First-principles data

Compound & Space group & System & Functional & Remark & Result \\
\hline
TaNbO4 & Cmmm & at 9 GPa & DFT-PBEsol & - & first-shell O bond distance (max.) 2.053 angstrom; volumetric change -3.159 % \\
Ag2GeO2 & No. 15 & [001] axis strained uniaxially by +2% & DFT-PBEsol & - & first-shell O bond distance (max.) 2.234 angstrom; mean strain normal to the load axis -0.340 % \\
Ta3SbO10 & No. 25 & - & DFT-PBEsol & - & first-shell O bond distance (max.) 2.218 angstrom \\
CaCuV4O12 & P-1 & -0.75% biaxial strain in the (001) plane & DFT-PBE & - & first-shell O bond distance (max.) 2.331 angstrom; ε_zz (z normal to the (001) plane) 0.277 % \\
BaSrHfSnO6 & No. 47 & [010] axis strained uniaxially by +0.8% & DFT-r2SCAN & - & first-shell O bond distance (max.) 2.071 angstrom; mean strain normal to the load axis -0.197 % \\
HfZrSi2O8 & No. 38 & at 1.5 GPa & PBE+D3(BJ) & - & first-shell O bond distance (max.) 2.560 angstrom; volumetric change -3.070 % \\
P2TeO8 & Pnnm & +3% biaxial strain in the (001) plane & DFT-PBE & - & first-shell O bond distance (max.) 1.617 angstrom; ε_zz (z normal to the (001) plane) -1.150 % \\
ZrTiO4 & C2/m & -0.75% biaxial strain in the (010) plane & DFT-PBEsol & - & first-shell O bond distance (max.) 2.187 angstrom; ε_zz (z normal to the (010) plane) 0.578 % \\
HfZr2O6 & No. 5 & [001] axis strained uniaxially by -2% & DFT-PBE & - & first-shell O bond distance (max.) 1.962 angstrom; mean strain normal to the load axis 0.873 % \\
HfGe2SiO8 & No. 47 & [001] axis strained uniaxially by +1.5% & DFT-PBEsol & - & first-shell O bond distance (max.) 2.053 angstrom; mean strain normal to the load axis -0.119 % \\
LiGaO2 & Pna21 & -1% uniaxial strain along [010] & DFT-PBEsol & - & first-shell O bond distance (max.) 1.980 angstrom; mean strain normal to the load axis 0.291 % \\
HfSnGe2O8 & Cmm2 & -1.2% biaxial strain in the (010) plane & DFT-PBEsol & - & first-shell O bond distance (max.) 2.068 angstrom; ε_zz (z normal to the (010) plane) 0.384 % \\
Ru3IrO8 & No. 65 & ε_biax = -1% in the (010) plane & DFT-r2SCAN & doubtful & first-shell O bond distance (max.) 1.999 angstrom \\
monoclinic Li2TiO3 & - & ε_biax = +2% in the (100) plane & DFT-PBE & - & first-shell O bond distance (max.) 2.316 angstrom; ε_zz (z normal to the (100) plane) -1.304 % \\
Pb2HfTiO6 & Pmm2 & -1% biaxial strain in the (001) plane & DFT-PBE & - & first-shell O bond distance (max.) 2.089 angstrom; ε_zz (z normal to the (001) plane) 2.219 % \\
SnGeO4 & No. 31 & ε_biax = -1% in the (010) plane & DFT-PBE & - & first-shell O bond distance (max.) 2.109 angstrom \\
SiO2 & No. 64 & [010] axis strained uniaxially by +1.5% & DFT-PBEsol & - & first-shell O bond distance (max.) 1.617 angstrom; mean strain normal to the load axis -0.146 % \\
BaSrRu2O6 & Imm2 & +3% uniaxial strain along [010] & DFT-PBEsol & - & first-shell O bond distance (max.) 2.049 angstrom; mean strain normal to the load axis -0.770 % \\
Mg2Zn3O5 & No. 8 & ε_biax = -2.4% in the (001) plane & DFT-r2SCAN & - & first-shell O bond distance (max.) 1.976 angstrom; ε_zz (z normal to the (001) plane) 3.048 % \\
BaPbZr2O6 & No. 25 & [100] axis strained uniaxially by -1.2% & DFT-PBE & - & first-shell O bond distance (max.) 2.265 angstrom; mean strain normal to the load axis 0.359 % \\
GeSi2O6 & No. 21 & [010] axis strained uniaxially by +1% & DFT-PBE & - & first-shell O bond distance (max.) 1.760 angstrom; mean strain normal to the load axis -0.325 % \\
ScTaO2 & Pnnm & -0.5% biaxial strain in the (100) plane & DFT-PBEsol & - & first-shell O bond distance (max.) 2.241 angstrom; ε_zz (z normal to the (100) plane) 0.297 % \\
In3Cu5O4 & No. 6 & at 2 GPa & DFT-PBEsol & - & first-shell O bond distance (max.) 1.934 angstrom; volumetric change -4.695 % \\
AlTaO4 & C2/m & +0.75% biaxial strain in the (001) plane & DFT-PBE & - & first-shell O bond distance (max.) 2.174 angstrom; ε_zz (z normal to the (001) plane) -0.433 % \\